| compound | symmetry | case | observed | functional | remark | B_0 [GPa] |
|---|---|---|---|---|---|---|
| Mg2Si | Fm-3m | - | bulk modulus = 55 GPa (Voigt average from measured stiffnesses) | PET-OMat-S (machine-learned potential) | - | 61 |
| PtAuNiGa | P4/nmm | (1+1) SL | - | SevenNet-l3i5 (machine-learned potential) | - | 160 |
| SrMg2InO | P4/mmm | - | - | MACE-MPA-0 (machine-learned potential) | - | 57 |
| ZrTiNb4Cd2 | P-4m2 | 1 + 1 superlattice | - | PBEsol | - | 146 |
| ZnGa2Se2S2 | Cmm2 | (1+1) SL | - | PET-OMAD-S (machine-learned potential) | - | 50 |
| AgGaSeS | Pmm2 | (3+3) SL | - | HSE06 | - | 60 |
| YNi2In | Pmma | - | - | SevenNet-l3i5 (machine-learned potential) | - | 87 |
| Ti4MoCo3 | P4/mmm | - | - | PET-OMat-S (machine-learned potential) | - | 161 |
| SrMgCoGa2 | P4/mmm | - | - | MACE-MPA-0 (machine-learned potential) | - | 55 |
| YLa3O | Pm-3m | - | - | SevenNet-l3i5 (machine-learned potential) | - | 54 |
| wurtzite CdS | P63mc | - | bulk modulus = 61.5 GPa | PET-OMAD-S (machine-learned potential) | - | 60 |
| rock-salt InSe | - | - | bulk modulus = 51.2 GPa (rock-salt, high-pressure phase, extrapolated to zero pressure, powder XRD) | MACE-MPA-0 (machine-learned potential) | - | 34 |
| La4MgAgPb2 | P4/mmm | (1+1) SL | - | PBEsol | - | 52 |
| Hf2RuRh | P4/mmm | (1+1) SL | - | PBEsol | - | 205 |
| beta-HgS | - | - | HgS (cinnabar): bulk modulus = 19.4 GPa (isothermal, powder XRD) | LDA | - | 67 |
| CdAs2 | I4122 | - | - | r2SCAN | - | 45 |
| VPdPt | Pmmm | (1+1) SL | - | PBEsol | - | 252 |
| InGa3PNAs2 | Pmm2 | 1 + 1 superlattice | - | PET-OMat-S (machine-learned potential) | - | 72 |
| Mn10FeCo | Cmmm | (1+1) SL | - | PBEsol | doubtful | 206 |
| B4SbAsP2 | Pm | (1+1) SL | - | GFN1-xTB (tight binding) | - | 147 |
| Eu2Li2Te2HF | P-4m2 | 1 + 1 superlattice | - | r2SCAN | - | 40 |
| ZnSiSbAs | Pc | (2+2) SL | - | PET-OMat-S (machine-learned potential) | - | 56 |
| SrCaO2 | P-3m1 | (3+3) SL | - | rigid-ion Morse (force field) | - | 95 |
| WCo4Cu | F-43m | - | - | EAM (force field) | - | 179 |